According to r2SCAN ΔSCF, a Zn atom (with a share of the trapped electrons; neighbours O at 2.09, 2.10 and 2.12 Å; nearest metal Zn at 2.61 Å; 1.65 Å from the defect) at an O vacancy holding one H (charge -1; as H on metal; the missing O was bonded to 4 Zn; nearest metals Zn at 1.6 Å, Zn at 1.6 Å, Zn at 1.8 Å, Zn at 2.1 Å and Zn at 3.3 Å) in In-Zn-O in the amorphous phase (In:Zn at. ratio 1:2) (remark: not checked against measurements; a learned potential made the glass; it may ionize in a larger cell; metals trap two of the electrons, and in HSE06 such forms are almost never as stable as charge +1; without the cell's charged background, about 0.2 eV higher per unit of positive charge) has a Zn 2p BE shift vs. mean Zn BE of the defect-free film of 0.17 eV.
At the r2SCAN+rVV10//rev-vdW-DF2 level, cleavage of AlI3* into AlI2* and I* on NiAl(110) with Al/Ni termination and 3.0 preadsorbed EtCp per nm² (lateral cell area: 1.64 nm²) (remark: the same calculation in rev-vdW-DF2 missed its lab check on clean surfaces' barriers; an adsorbed state may be short-lived; it may split as it lands; the saddle has no imaginary mode on a rigid slab) shows an energy barrier for the surface reaction from the adsorbed initial state of 1.11 eV.